First-principles data

Q: What does optB88-vdW//rev-vdW-DF2 give for the reaction Rh(C2H4)2(acac)* → Rh(C2H4)2* + acac* on Rh(111) precovered with 10.2 O per nm² (1.57 nm² cell, acac: acetylacetonate) (remark: the same calculation in rev-vdW-DF2 missed its lab check on clean surfaces' barriers; it binds differently on the clean surface)?
A: The TS energy shift, covered minus clean surface, gas-referenced is 1.91 eV.